{"formula": "N-decorated V_O near the interface of amorphous Al₂O₃ on ZnO(11-20)", "case": "at a depth of 0.5 Å in the ZnO from interface 1", "xc": "HSE06", "remark": "one site in one model; the defect moves or rebonds away from this site; includes a wider rearrangement of the stack; an unsure charge correction; its depth differs with its charge; this method missed its lab check", "transition level above valence band of ZnO (+5/+3) [eV]": 0.67}